Computed values

## TiNb3Sn2C2 (P3m1)
r²SCAN results
bulk elastic modulus: 151 GPa

## RhAl2 (Fm-3m, cubic)
r²SCAN results
bulk elastic modulus: 136 GPa

## BaHgSe2 (Pmc2_1, orthorhombic)
r²SCAN results
bulk elastic modulus: 34 GPa

## Ba2MnO3 (C2/c, monoclinic)
r²SCAN results
bulk elastic modulus: 80 GPa

## LaAuSb2 (P4/nmm, tetragonal)
r²SCAN+rVV10 results
bulk elastic modulus: 74 GPa

## VFeSb (F-43m, cubic)
r²SCAN results
bulk elastic modulus: 66 GPa

## CdZn3Se4 (P-43m)
r²SCAN+rVV10 results
bulk elastic modulus: 64 GPa

## AsSe2 (C2/m, monoclinic)
r²SCAN+D4 results
bulk elastic modulus: 27 GPa

## Sr3PtP4 (Immm)
r²SCAN results
bulk elastic modulus: 64 GPa

## ZrSn2O6 (P-31m)
r²SCAN results
bulk elastic modulus: 202 GPa

## Hf2Ti3Ge4 (P2_1/c, monoclinic)
r²SCAN+rVV10 results
bulk elastic modulus: 149 GPa

## La4TeS3 (R-3m)
DFT-LDA results
bulk elastic modulus: 86 GPa

## Rh4GeSb3 (Pm)
r²SCAN results
bulk elastic modulus: 153 GPa

## TaWN2 (P-6m2, hexagonal)
r²SCAN results
bulk elastic modulus: 379 GPa

## HfV2O6 (C2/m, monoclinic)
r²SCAN+U results
bulk elastic modulus: 77 GPa

## Y2Ag2InSn (P3m1)
r²SCAN+rVV10 results
bulk elastic modulus: 78 GPa

## Hf3TaAl2C2 (P3m1, trigonal)
r²SCAN+rVV10 results
bulk elastic modulus: 162 GPa

## ordered Ba0.8Sr0.2HfO3 (R-3m, rhombohedral)
r²SCAN results
bulk elastic modulus: 172 GPa

## PtZnGa (P4_2/mmc, tetragonal)
r²SCAN results
bulk elastic modulus: 127 GPa

## Fe2Ni8Ge (C2/m, monoclinic)
r²SCAN results
bulk elastic modulus: 202 GPa

## Ca4Fe9O17 (C2, monoclinic)
r²SCAN results
bulk elastic modulus: 153 GPa

## Fe3SnGe (R-3m)
r²SCAN results
bulk elastic modulus: 96 GPa

## YNb3O9 (C2/c)
r²SCAN results
bulk elastic modulus: 21 GPa

## SrY2F8 (C2/m)
r²SCAN results
bulk elastic modulus: 90 GPa

## Li4Cu3Ni3Te2O16 (R32, rhombohedral)
r²SCAN results
bulk elastic modulus: 121 GPa

## In2GeSe (I-42d, tetragonal)
GGA-PBEsol results
bulk elastic modulus: 46 GPa

## Gd3GaO (Pnma, orthorhombic)
r²SCAN results
bulk elastic modulus: 81 GPa

## Ni5Si (Cmmm)
r²SCAN results
bulk elastic modulus: 231 GPa

## GdPtGa2 (Cmcm)
r²SCAN results
bulk elastic modulus: 113 GPa

## Ca3GaAs3 (Pnma)
r²SCAN+rVV10 results
bulk elastic modulus: 52 GPa

## Mg6In2N (P4/mmm, tetragonal)
GGA-PBEsol results
bulk elastic modulus: 55 GPa

## Hg7Cd8MoSe8S8 (P1, triclinic)
r²SCAN+rVV10 results
bulk elastic modulus: 53 GPa